DFT results

Crystal, Symmetry, System, Theory, Remark, Surface formation energy [J m⁻²]
RhCo₂Ni₂Al₅(1 0 1), "P4/mmm, No. 123", 11.2 Å thick film, r2SCAN meta-GGA, doubtful, 2.54
YbCdSn(10-10), "P-62m, No. 189", 19.4 Å thick film, r2SCAN meta-GGA, -, 0.93
Au₉Sn(0 1 0), "C2/m, No. 12", 4.2 Å thick film, PET-OMat-S (machine-learned potential), -, 0.77
Si₃C₂Ge(1 0 0), "Pmn2₁, No. 31", 7.8 Å thick film, r2SCAN meta-GGA, -, 1.67
Mg₃PdAl₃Ge₂(10-10), "P-62m, No. 189", 11.7 Å thick film, MS-PBEl, doubtful: it includes the strain energy of another functional's geometry, 0.90
MgHf₂C(11-20), "R3m, No. 160", 8.1 Å thick film, r2SCAN meta-GGA, -, 2.06
Ag₂SnS₂Te(1 0 0), "Cmc2₁, No. 36", 18.4 Å thick film, HISS, doubtful: it includes the strain energy of another functional's geometry, 0.19
Ni₅O₈(1 0 0), "C2/m, No. 12", 9.0 Å thick film, DFT (PBEsol), not the ground state, 0.61